IrSi (Pnma), random distribution of silicon vacancies, c = 12.0/100 per lattice site, or 24% relative to Si sites only
functional: r²SCAN on PBEsol geometries
remark: a cell changed shape, which a film might not allow
N(EF): 0.36 states/(eV atom)

GB diffusion of Ag in fcc Cu, Σ9 (221)[1-10] symmetric tilt boundary
functional: DFT (PBEsol)
remark: the same calculation in r2SCAN missed its lab check
energy of substitutional Ag relative to the lowest-energy Ag configuration there: 0.00 eV
energy difference between the substitutional Ag–vacancy pair on Cu sites and the most stable state of Ag there: 0.13 eV
energy of interstitial or interstitialcy Ag above the most favourable Ag configuration there: 0.88 eV

(101) surface of α-cristobalite SiO2 with 4.9 NH2 groups per nm², band of the free N-H stretch of weakly hydrogen-bonded NH2 bonded to Hf and Si (one mode per cell) at the reacting site after the step N-H* + Hf(NEtMe)4 → N-Hf(NEtMe)3* + HNEtMe, cell area 1.6 nm²
functional: rev-vdW-DF2
remark: not checked against measurements; one of several forms of this termination; the product may have lower forms
IR band intensity per simulation cell (electric field along the surface normal): 18 km/mol

CsCl-type ZnLu, r2SCAN-optimized geometry
functional: PBEsol + Boltzmann transport with a constant relaxation time
remark: the same calculation in r2SCAN missed its lab check on Hall coefficients for a constant mean free path; the mean Hall coefficient's sign depends on the scattering that is assumed
weak-field ordinary Hall coefficient at 295 K: 0.655 ×10⁻¹⁰ m³/C

CoSi2 (Fm-3m), Zn replacing Si
functional: PBEsol + defect scattering theory
remark: not checked against measurements
dilute-limit defect resistivity per at.%: 6.41 μΩ cm per at.%

monoclinic (P21/c) HfO2 with Mg on 3.12% of the cation sites and compensating vacancies on 1.56% of the O sites, clamped to the polar phase's (111) plane at -3% biaxial strain, in its own lowest orientation, one quasi-random Hf31MgO63 cell
functional: DFT (PBEsol)
remark: not checked against measurements; the monoclinic phase is strongly distorted
smallest of the three pseudocubic lattice parameters: 5.007 Å
second-longest pseudocubic lattice parameter: 5.125 Å
longest pseudocubic axis: 5.312 Å

MgO in the rock-salt structure with Be occupying 1 of the 16 Mg sites in the cell, (001) film clamped to the lattice of VN, space group Cm, pseudocubic axes a ≤ b
functional: PBEsol on r²SCAN+rVV10 geometries
remark: not checked against measurements
average a-axis dynamical effective charge of oxygen: -1.95 e
mean O BEC along b: -1.95 e
average c-axis Born charge of oxygen: -1.97 e

m-phase HfO2(010) film between TiN(001) contacts, added O atom (bonded to 2 Hf at 2.02 to 2.10 Å and 1 Ti at 2.07 Å; 2.1 Å into the monoclinic HfO2(010) from the electrode's outer plane) at interstitial O (2.1 Å into the monoclinic HfO2(010) from the electrode's outer plane) in a stack
functional: r²SCAN ΔSCF
remark: atoms' shifts narrowly missed their lab check; one small model of the interface; the stack has a lower, rebuilt form; includes a wider rearrangement of the stack; atoms move off their sites; the shift's zero is unsure by a few tenths of an eV
oxygen 1s core-electron binding energy relative to its average between 3 and 5.5 Å from the metal in defect-free monoclinic HfO2(010): -0.77 eV

one H2 molecule on free-standing monolayer 1H-WSe2 with one Se vacancy in the upper face, in its physisorption well on the upper side
functional: r²SCAN+rVV10
remark: the molecule can also react with the sheet
height of its centre of mass above the sheet's mid-plane: 3.81 Å
in-plane separation between the molecular center of mass (COM) and the center of the defect: 0.06 Å
acute angle between the molecule's axis and the sheet's normal: 13 degrees
sum of the net atomic Bader charges in the molecule: -0.01 e
minimum molecule–sheet distance d(H_mol–W_sheet): 3.81 Å
minimum molecule–sheet distance d(H_mol–Se_sheet): 3.55 Å

the reaction CH2CCH* → CHCCH* + H* on Ni/Si-terminated NiSi(111)
functional: harmonic transition-state theory on r²SCAN+rVV10//rev-vdW-DF2
remark: the same calculation in rev-vdW-DF2 missed its lab check on barriers
log10(kf/s⁻¹) at 200 °C: 1.5
log10(kf/s⁻¹) at 300 °C: 3.5
log10(kf/s⁻¹) at 400 °C: 4.9
log10 of the backward rate constant in site⁻¹ s⁻¹ at 300 °C and unit coverages: 0.8

a-InGaZnO4 cooled at a rate of 270 × 10¹² K/s, Ga atom (bonded to 4 O; 3.91 Å from the defect) at an O vacancy holding one H (charge -1; as H on metal; the missing O was bonded to 2 In and 2 Zn; nearest metals Zn at 1.8 Å, In at 2.1 Å, Zn at 2.1 Å, In at 2.4 Å and Ga at 3.3 Å)
functional: HSE06 on r²SCAN geometries
remark: such values missed their lab check; a learned potential made the glass; it may ionize in a larger cell; metals trap two of the electrons, and in HSE06 such forms are almost never as stable as charge +1
⁷¹Ga QCC (C_Q): 14.4 MHz

β-Si3N4(0001) (NH2: 6.0 nm⁻², NH: 6.0 nm⁻²), band of the Si-C stretch of CH3 bonded to Si (mixed with the skeletal bend at Si bonded to C and three N; the higher in wavenumber of 2 such; one mode per cell) at the reacting site after the step N-H* + SiMe2(NMe2)2 → N-SiMe(NMe2)2* + CH4, cell area 1.5 nm²
functional: DFT (PBEsol)
remark: such values missed their lab check in r2SCAN+rVV10; the product may have lower forms
harm. freq.: 737 cm^-1

isolated Al atom on 2×1-reconstructed Si(100) with each dimer atom capped by one H
functional: transition-state theory on r²SCAN+rVV10
remark: this method missed its lab check on barriers
site-to-site jump frequency per path along the second-easiest direction at 25 °C: 6.5e+06 s⁻¹
site-to-site jump frequency per path along the second-easiest direction at 100 °C: 8.7e+07 s⁻¹
site-to-site jump frequency per path along the second-easiest direction at 250 °C: 1.7e+09 s⁻¹
site-to-site jump frequency per path along the second-easiest direction at 400 °C: 8.7e+09 s⁻¹

gas-phase dissociation ZrCl3(OSiMe3)⁺ → ZrCl3⁺ + OSiMe3
functional: ωB97M-V//ωB97X-D3(BJ)
remark: not checked against measurements
dissociation energy at 0 K: 4.04 eV

a-In–Ga–Zn–O with cation ratio In:Ga:Zn = 2:3:1, H atom (neighbours Ga at 1.69 Å (which has 4 O), In at 1.93 Å (5 O); nearest O at 2.55 and 2.64 Å) at an O vacancy holding one H (charge -1; as H on metal; the missing O was bonded to 1 In and 2 Ga; nearest metals Ga at 2.0 Å, In at 2.1 Å, Ga at 2.2 Å, Ga at 2.6 Å and Ga at 3.4 Å)
functional: DFT (r2SCAN)
remark: such values missed their lab check, which had only other elements; a learned potential made the glass; it may ionize in a larger cell; metals trap two of the electrons, and in HSE06 such forms are almost never as stable as charge +1
C_Q(²H): 0.070 MHz
electric-field-gradient (EFG) asymmetry η: 0.21

NiAl (Pm-3m), free-standing 0.4 nm thick (110) film, 2 atomic layers
functional: DFT (r2SCAN)
remark: this method missed its lab check on elements' work functions
work function: 4.85 eV

an antiparallel bilayer of SnSe2 in AbC AcB stacking, sites lettered from the bottom, anions in capitals
functional: DFT (LDA)
remark: not checked against measurements
spacing of the atomic planes bounding the van der Waals gap: 2.707 Å
change in electrostatic potential from the bottom vacuum to the top vacuum: 38.9 mV
interlayer shear mode of rigid layers: 21.6 cm^-1
ω_LBM (rigid layers): 31.2 cm^-1
⟨φ⟩_top − ⟨φ⟩_bottom (layer averages of the electrostatic potential at the atoms): 45.7 mV

bare Ir(111), surface Ir atom (bonded to 9 Ir, and to C of the adsorbate; 0.1 Å above the adsorbate-free surface's top heavy atom) beside intact adsorbed CH3, coverage 0.98 per nm²
functional: PBEsol ΔSCF on r²SCAN+rVV10 geometries
BE(Ir 4f7/2) relative to the Fermi edge with single-line experimental calibration: 60.49 eV
ΔBE(Ir 4f7/2) vs. the substrate peak: -0.31 eV

amorphous gallium zinc oxide with an atomic Ga:Zn ratio of 1:2, Ga atom (bonded to 4 O; 3.62 Å from the defect) at an O vacancy (charge +2; the missing O was bonded to 2 Ga and 2 Zn; nearest metals Ga at 2.1 Å, Zn at 2.4 Å, Zn at 2.8 Å, Ga at 3.0 Å and Zn at 3.4 Å)
functional: DFT (r2SCAN)
remark: such values missed their lab check; a learned potential made the glass; includes a lasting rearrangement of the glass
⁷¹Ga QCC (C_Q): 22.2 MHz
electric-field-gradient (EFG) asymmetry η: 0.19

the aqueous equilibrium C4H7NO4 ⇌ C4H6NO4⁻ + H⁺, ligand, in any protonation state: iminodiacetate
functional: PBE0-D3(BJ)/SMD//B3LYP-D4 with 12 explicit outer waters
remark: the method's mean absolute error on like measurements is 1.6 log units
acidity constant pK_a at 25 °C: 3.5

tetragonal BaTiO3 (P4mm), Cr on Ba's site, in the growth that favours it most, with chemical potentials relative to the elements of 0 eV for Cr and -2.76 eV for Ba
functional: r²SCAN with HSE06 band edges
remark: the perfect host is probably unstable at 0 K; not checked against measurements
defect formation energy at the valence band maximum (q = +4): -4.95 eV
defect formation energy at the valence band maximum (q = +3): -4.41 eV
defect formation energy at the valence band maximum (q = +2): -2.38 eV
defect formation energy at the valence band maximum (q = +1): -1.09 eV
defect formation energy at the valence band maximum (q = 0): 1.30 eV
defect formation energy at mid-gap: 0.55 eV

Be/Si co-substituted wurtzite AlN with cation-site fractions of 4.17% Be and 4.17% Si, no applied stress, one SQS realization with cell contents Al44Be2Si2N48
functional: r²SCAN+rVV10
remark: this method missed its lab check
basal-plane high-frequency permittivity ε∞,11, 3 ∥ c: 4.21
out-of-plane optical dielectric constant (parallel to c): 4.40

hydroxylated wurtzite ZnO(0001), with 5.6 bridging OH per nm², after adsorbing 3.7 HF per nm², 1.08 nm² cell
functional: RPBE//r²SCAN+rVV10
remark: a rebuilt layer, which a real surface needn't reach; the polar slab has an unscreened field
vacuum level offset between the modified and unmodified surfaces (modified minus unmodified), referenced to the bulk-like region of the slab: 2.25 eV

OH-terminated amorphous TiO2 (4.1 OH nm⁻²), reaction O-H* + TiCl4 → O-TiCl3* + HCl at a full inhibitor layer of aniline (bound by aniline + OH* → C6H6N* + H2O; 2.7 per nm²), less one molecule per cell,, 1.46 nm² surface unit cell, gas-phase pressure of 10 Pa
functional: transition-state theory on optB88-vdW//r²SCAN+rVV10
remark: not checked against measurements; one patch of a glass that a learned potential made; with estimated vibrations
Arrhenius parameter Ea for the rate constant from the adsorbed state at 250 °C: 0.94 eV
log10(k/s⁻¹) from the adsorbed state at 250 °C: 4.0
log10(k_rev/s⁻¹) at 250 °C: 11.3
Arrhenius activation energy of the gaseous product's desorption step, 250 °C: 0.32 eV
log10 of the desorption rate constant of the gaseous product in s⁻¹ at 250 °C: 12.1
log10 of the reactive sticking coefficient at 250 °C: 0.0